Formula & Space group & System & Functional & Remark & Density of states within about 0.4 eV of the Fermi level [states/eV per atom] \\
\hline
zinc silicon diphosphide & No. 156 & - & r2SCAN meta-GGA & - & 0.168 \\
Hf2TiSe4Te2 & P3m1 & Br substituting for Te (next to 3 Hf), 25% Br & r2SCAN meta-GGA & doubtful & 0.267 \\
Au1 Co1 Zr4 & No. 97 & - & optB88-vdW & - & 1.300 \\
ordered W$_{0.5}$Mo$_{0.5}$N & No. 25 & Bi replacing W (BiW), substituted fraction x = 1/8 & DFT (PBEsol) & - & 0.464 \\
In5 N2 P3 & No. 8 & Pb replacing In (PbIn) (site 4 of 5), substituted fraction x = 1/15 & DFT (PBEsol) & - & 0.110 \\
Mo2 Nb1 S8 W1 & No. 187 & - & r2SCAN+D3(BJ) & - & 0.185 \\
K2 P3 Pb1 & No. 166 & - & DFT (PBE) & doubtful & 0.328 \\
ordered Pt$_{3}$Li$_{3}$ZnSn$_{0.5}$Ge$_{0.5}$ & No. 42 & - & DFT (PBE) & - & 0.393 \\